Q: What does r²SCAN+rVV10 give for BeRb₂SiTe₂Se₂ (space group C2/c)?
A: The bulk modulus is 17 GPa.

Q: What does r²SCAN+D4 give for boron monoselenide (BSe) (space group R3m)?
A: The bulk modulus is 50 GPa.